HSE06 gives Mg_Ge or Mg_Si at the Si0.5Ge0.5/Ge(001) heterointerface (1.55×10¹⁴/cm²) (remark: the alloy is an ordered stand-in) a segregation energy relative to bulk germanium of 0.03 eV, an interface segregation energy with respect to a bulk-like site in Si0.5Ge0.5 of -0.39 eV and a solute partitioning energy from germanium into Si0.5Ge0.5 of 0.42 eV.
HSE06 gives Er in place of Co at the interface of CoSi2(001) on Si(001), sevenfold (1.69×10¹⁴ per cm²) (remark: another sort of site lies lower; the contact is strongly strained; a lone dopant may differ; an idealized interface; the same calculation in r2SCAN failed its lab check) an interface segregation energy with respect to a bulk-like site in CoSi2 of -4.07 eV.
r²SCAN predicts that Be_Ge or Be_Si at the Si0.5Ge0.5/Ge(001) heterointerface (0.78×10¹⁴/cm²) (remark: the alloy is an ordered stand-in) has a segregation energy relative to bulk germanium of 0.08 eV and an interface segregation energy with respect to a bulk-like site in Si0.5Ge0.5 of -0.46 eV.
HSE06 gives Pd substituting for Co at the sevenfold-coordinated CoSi2(001)/Si(001) interface (1.69×10¹⁴/cm²) (remark: the contact is strongly strained; an idealized interface; the same calculation in r2SCAN failed its lab check) an interface segregation energy with respect to a bulk-like site in CoSi2 of -0.70 eV.
r²SCAN predicts that substitutional Ge on the Si site at the type-B CoSi2/Si(111) interface (0.65×10¹⁴/cm²) (remark: the contact is strongly strained; an idealized interface; this method failed its lab check) has a segregation energy relative to bulk silicon of -0.05 eV and an interface segregation energy with respect to a bulk-like site in CoSi2 of -0.69 eV.
r²SCAN gives Ge replacing Si at the interface between Si(001) and SiO2, model with interface roughness (1.69×10¹⁴/cm²) (remark: an idealized interface; this method failed its lab check) a segregation energy relative to bulk silicon of -0.07 eV and a dopant-induced potential step at the SiO2/Si interface (positive when SiO2 bands rise relative to Si) of -0.01 eV.
r²SCAN gives substitutional P on the Si site at the Ti(0001)/4H-SiC(0001) interface (3.05×10¹⁴/cm²) (remark: the reference site may not be converged; a lone dopant may differ; an idealized interface; this method failed its lab check on Si and Ge) a dopant energy at the interface minus that in bulk 4H-SiC of -1.61 eV.
HSE06 gives Bi_Ge at the NiGe(001)/Ge(001) interface (1.03×10¹⁴/cm²) (remark: the contact is strongly strained; the reference site may not be converged; an idealized interface; the same calculation in r2SCAN failed its lab check) a segregation energy relative to bulk germanium of -1.47 eV, an interface segregation energy with respect to a bulk-like site in NiGe of -1.35 eV and a solute partitioning energy from germanium into NiGe of -0.12 eV.